Within HSE06, V_O near the a-La₂O₃/a-SiO₂ interface (z = 6.1 Å into a-La₂O₃ (z = 0 at interface 1), bonding neighbors: 4 La) (remark: one site in one model; a nearby site is lower; a lower state of another sort isn't counted; includes a wider rearrangement of the stack; not converged with the cell's size; a lower structure may be missing; this method missed its lab check) is found to have a Fermi level above the amorphous La₂O₃ VBM at which charge states +2 and +1 have equal formation energy of 3.27 eV, a CTL (+2/+1) depth below the a-La₂O₃ CBM of 1.46 eV, a Fermi level above the amorphous SiO₂ VBM at which charge states +2 and +1 have equal formation energy of 5.43 eV and a CTL (+2/+1) depth below the a-SiO₂ CBM of 2.04 eV.